Simulation summary

A thin (110)-oriented layer of RuPdGa<sub>2</sub> (ca. 9 Å thick, outermost gallium exchanged for tin) was studied in HISS, where its work function equals 4.44 eV.
Within HISS, a thin (100)-oriented layer of RuCuAl<sub>4</sub> (ca. 12 Å thick, outermost aluminum exchanged for nickel) is found to have a work function of 4.63 eV.
The (100) surface of CaAg<sub>2</sub>Ga<sub>2</sub> (#129) (6.4 Å thin film) was studied in DFT (r2SCAN), where its work function equals 3.70 eV.
Within optB88-vdW, the (001) surface of RuPt<sub>2</sub> (#139) (11.7 Å thin film) is found to have a work function of 5.38 eV.
The (100) surface of NbWMo<sub>2</sub> (#71) (11.1 Å thin film) was studied in DFT (PBEsol), where its work function equals 4.12 eV.
Within hybrid DFT (HSE06), the (100) surface of Ti<sub>4</sub>NbGe<sub>3</sub> (#140) (10.0 Å thin film) is found to have a work function of 4.21 eV.
Within OFR2, the (100) surface of Ca<sub>6</sub>Zn<sub>5</sub>Sn (#71) (7.7 Å thin film) is found to have a work function of 3.20 eV.
The (100) surface of PtPd<sub>8</sub>Zn<sub>2</sub> (#12) (20.1 Å thin film) was studied in mBEEF, where its work function equals 4.62 eV.
Within r2SCAN+SOC, the (10-11) surface of Pt2Ag (P-3m1) (13.6 Å film) is found to have a work function of 5.11 eV.
The (010) surface of LaCrOSe<sub>2</sub> (#12) (7.7 Å thin film) was studied in DFT (PBEsol), where its work function equals 3.54 eV.
The (010) surface of Y<sub>6</sub>C<sub>2</sub>PS<sub>3</sub> (#12) (11.3 Å thin film) was studied in TM, where its work function equals 2.44 eV.
An I atom occupying a S lattice site (next to 2 Mo and 1 V) in a sheet of MoVS<sub>4</sub> (1 of 24 replaced) was studied in HISS (remark: doubtful), where its work function equals 5.79 eV.